DFT results

[HSE06] Cu2ZnSiS4 (Pmn21): calculated bandgap energy = 2.6 eV; vs experiment: band gap 2.97 eV (wurtz-stannite, 300 K, indirect)
[an optimally tuned hybrid with spin-orbit coupling] tetragonal AlSr2HO3 (I4mm, No. 107): calculated bandgap energy = 6.3 eV
[r2SCAN+rVV10] Cu3NbSe2S2 (F-43m): calculated bandgap energy = 1.6 eV
[an optimally tuned hybrid with spin-orbit coupling] tetragonal InKCl4 (I41/a, No. 88): calculated bandgap energy = 7.2 eV
[GW (G0W0@r2SCAN)] rhombohedral La4CaON4 (R3m, No. 160): calculated bandgap energy = 2.0 eV
[HSE06] orthorhombic SnOBr2 (Immm, No. 71): calculated bandgap energy = 2.4 eV
[r²SCAN] monoclinic HfCaNa2O4 (Cm, No. 8): calculated bandgap energy = 4.5 eV
[GW (G0W0@r2SCAN)] hexagonal CaHCl (calcium hydride chloride) (P-6m2, No. 187): calculated bandgap energy = 6.2 eV